Q: What does HSE06 on r2SCAN geometries give for an O atom (bonded to 3 In and 1 Zn; 2.95 Å from the defect) at an O vacancy holding two H (charge +2; as one H on metal and a hydroxyl; the missing O was bonded to 4 In; nearest metals In at 2.0 Å, In at 2.1 Å, In at 2.4 Å, In at 2.6 Å and In at 3.5 Å) in amorphous indium zinc oxide with an atomic In:Zn ratio of 1:1 (remark: such values missed their lab check; a learned potential made the glass)?
A: The ¹⁷O quadrupolar coupling constant C_Q is 1.15 MHz.

Task: estimate the LAK on r2SCAN geometries result for an O atom (bonded to 1 In and 2 Ga at 1.85 to 2.16 Å) in low-density non-crystalline InGaZnO4 (mass density 4.75 g/cm³) (defect-free, quenched sample 3) (remark: such values missed their lab check; a learned potential made the glass).
Answer: ¹⁷O quadrupolar coupling constant C_Q 4.54 MHz

Q: What does HSE06 on r2SCAN geometries give for an O atom (bonded to 4 Zn; to 1 In and 3 Zn without the defect; 3.36 Å from the defect) at interstitial H (charge -1; as a hydroxyl; nearest metals Zn at 2.5 Å, In at 2.5 Å, Zn at 2.6 Å, Zn at 2.6 Å and In at 2.7 Å) in amorphous In-Ga-Zn-O (In:Ga:Zn = 1:1:4) (remark: such values missed their lab check; a learned potential made the glass; it may ionize in a larger cell; metals trap two of the electrons, and in HSE06 such forms are almost never as stable as charge +1; includes a lasting rearrangement of the glass)?
A: The ¹⁷O quadrupolar coupling constant C_Q is 3.63 MHz.

Task: estimate the HSE06 on r2SCAN geometries result for an O atom (neighbours Zn at 1.94 Å (which has 5 O), In at 2.08 Å (6 O), In at 2.13 Å (4 O); 2.72 Å from the defect) at an O vacancy holding one H (charge -1; as H on metal; the missing O was bonded to 2 In and 2 Zn; nearest metals In at 2.1 Å, Zn at 2.2 Å, Zn at 2.3 Å, In at 2.4 Å and In at 2.8 Å) in amorphous In-Ga-Zn-O (In:Ga:Zn = 4:2:3) (remark: such values missed their lab check; a learned potential made the glass; it may ionize in a larger cell; metals trap two of the electrons, and in HSE06 such forms are almost never as stable as charge +1).
Answer: ¹⁷O quadrupolar coupling constant C_Q 4.42 MHz and ηQ 0.80